Simulation summary

When dipotassium peroxide (Cmce) (+1.5% strain along [100], no Poisson relaxation) is calculated with DFT-PBEsol, the hole effective mass (harmonic mean over directions) is 3.806 m_0, the strain energy is 0.661 meV atom⁻¹ and the applied uniaxial stress (σ > 0 for tension) is 1.025 GPa. We ran DFT-PBEsol on Sc2CO (R-3m) and found that its hole effective mass (harmonic mean over directions) is 0.482 m_0. When C6H4F8N2O6 (P-1) (pressure: 0.5 GPa) is calculated with rVV10 (remark: doubtful), the hole effective mass (harmonic mean over directions) is 6.287 m_0. We ran DFT (r2SCAN) on CuAg2FrSe2 (C2/m) and found that its hole effective mass (harmonic mean over directions) is 0.641 m_0, its modulus of rigidity (Hill average) is 7.26 GPa, its isotropic Young's modulus in the Voigt–Reuss–Hill (VRH) scheme is 18.73 GPa, its VRH Poisson's ratio is 0.289 and its longitudinal acoustic velocity (polycrystalline average) is 2.119 km/s.